Computed values

Compound	Space group	Method	Remark	Result	observed
cubic silver(I) oxide	-	GGA-PBEsol	-	elastic stiffness constant C11 88.93 GPa; elastic stiffness constant C12 87.00 GPa; elastic stiffness constant C44 -2.20 GPa	-
lutetium scandate	P3m1	GGA-PBEsol	doubtful: the cell is unstable against strain in DFT	elastic stiffness constant C11 277.9 GPa; elastic stiffness constant C12 167.6 GPa; elastic stiffness constant C13 117.0 GPa; elastic stiffness constant C33 199.6 GPa; elastic stiffness constant C44 89.94 GPa	-
VTi2GeSi5	I4mm	PET-OMat-S (machine-learned potential)	-	elastic stiffness constant C11 142.2 GPa; elastic stiffness constant C12 165.8 GPa; elastic stiffness constant C13 87.68 GPa; elastic stiffness constant C33 234.9 GPa; elastic stiffness constant C44 143.4 GPa	-
austenite (iron)	-	CHGNet 0.3.0 (machine-learned potential)	not the ground state	elastic stiffness constant C11 32.58 GPa; elastic stiffness constant C12 54.37 GPa; elastic stiffness constant C44 67.34 GPa	C11 154 GPa (fcc, 1428 K), C12 122 GPa (fcc, 1428 K), C44 77 GPa (fcc, 1428 K)